Simulation summary

Compound, Symmetry, Method, Remark, Energy of mixing from GeSiC2 and SnSiC2 in the P-6m2 structure [meV/atom]
Sn2GeSi3C6, P-62m, DFT (LDA), doubtful: the cell and its end members may not have kept one structure, -26.28